Computed values

Task: estimate the r²SCAN+rVV10 result for a single HF molecule interacting with a perfect freestanding hexagonal SiO2 bilayer (at the transition state for passing through).
Answer: pore dilation (average lateral displacement of the closest sheet atoms away from the guest species) -0.04 Å, maximum atomic displacement in the sheet 0.13 Å, energy penalty for distortion of the host sheet 0.11 eV and net spin magnetic moment μ_s 0.00 Bohr magnetons